Computed values

## tetragonal TiPdNiAu (I-4m2), (100) face, 9.6 Å thick film
DFT-PBEsol results
work function: 4.56 eV